First-principles data

(100) Ru₃Ir surface [#44], 5.4 Å film
functional: PBE
remark: doubtful: it includes the strain energy of another functional's geometry
surface energy: 3.42 J/m2

(110) rock-salt aluminum nitride surface, 10.0 Å film
functional: LDA
computed band gap: 1.20 eV
observed: bulk AlN (wurtzite, P63mc): band gap 6.0 eV (300 K)

ordered Mg₀.₅Zn₀.₅Se [#186]
functional: PBE
volume: 25.3 Å³/atom

YScIn₂N₄ [#47], neutral N self-interstitial (Nᵢ), 32-atom cell, from the pure elements
functional: PBE
remark: doubtful: it includes the strain energy of another functional's geometry
formation energy: 2.69 eV

MoRe [R-3m]
functional: PBE
formation energy: 0.21 eV/atom

ScSbSe₂Te, 2D sheet
functional: PBEsol
remark: doubtful
electron affinity: 4.07 eV

Zn3SeTe2 [P3m1], (11-20) surface, 8.4 Å film
functional: PBEsol
surface energy: 0.31 J/m2

Nb3NiZn [I4mm]
functional: PBE
lowest optical phonon at the zone centre (negative if imaginary): 98.82 cm⁻¹

hafnium(IV) nitride [#220]
functional: PBEsol
computed band gap: 1.76 eV
observed: Hf3N4 (cubic (c-Hf3N4), I-43d): band gap 1.8 eV

willemite-II Si3N4 [I-43d], neutral Si vacancy, 28-atom cell
functional: LDA
mean outward shift of the defect site's first shell of neighbours: 0.126 Å
largest shift of a host atom: 0.163 Å

CdMg3Se2Te2 [Cmm2]
functional: PBE
computed band gap: 1.51 eV

C15 HfZn₂ [#227], neutral Zn monovacancy (V(Zn)), 24-atom cell
functional: PBEsol
remark: doubtful
density of states within about 0.4 eV of the Fermi level: 0.938 states/eV per atom

PtPdSi2 [P21/m], Au substituting for Pd, under -3% of biaxial strain in the (010) plane (on the ordered crystal's own axes), 1 in 8
functional: SevenNet-0 (machine-learned potential)
substitution energy: 1.33 eV

B2 MgSc [Pm-3m]
functional: r2SCAN+rVV10
volume: 23.1 Å³/atom

Mg₃NH₃ [#221], neutral H monovacancy (V(H)), 56-atom cell
functional: PBEsol
mean outward shift of the defect site's first shell of neighbours: 0.028 Å
largest shift of a host atom: 0.028 Å

(010) CuAl₃ surface [#166], 8.4 Å film
functional: PBE
remark: doubtful
density of states within about 0.2 eV of the Fermi level: 0.347 states/eV per atom

hexagonal lutetium disilicide, neutral Lu monovacancy (V(Lu)), 36-atom cell, Si-rich
functional: r2SCAN
remark: doubtful: it includes the strain energy of another functional's geometry
formation energy: 1.52 eV

(112̄0) magnesium phosphide surface [#164], 12.4 Å film
functional: vdW-DF-cx
ionization potential: 4.16 eV

ordered In₀.₇₅Ga₀.₂₅As₀.₅Sb₀.₅ [#42]
functional: PET-MAD-S 1.6 (machine-learned potential)
bulk modulus: 50 GPa

Si₃C, (112̄0)-oriented film, about 8 Å thick
functional: PBEsol
work function: 4.68 eV

ScGa₃O₆ [#146]
functional: PBEsol
remark: doubtful
hole mass (harmonic mean over directions): 2.124 m_e

Ti2SiGe [C2/m], (100) surface, 8.7 Å film
functional: LDA
density of states within about 0.2 eV of the Fermi level: 0.770 states/eV per atom

In₃Al₂GaSe₆, 2D sheet
functional: PBE+rVV10L
remark: doubtful
ionization potential: 5.92 eV

CaI2 [Pnnm], (001) surface, 11.4 Å film
functional: SevenNet-0 (machine-learned potential)
surface energy: 0.23 J/m2